DFT results

polar-phase HfO2 containing an isolated tin atom at chemical potential Δμ(O) = −2 eV | VASP (HSE06 single points, Freysoldt) (remark: Fermi level 2 eV below the conduction edge) | energy of formation 0.511 eV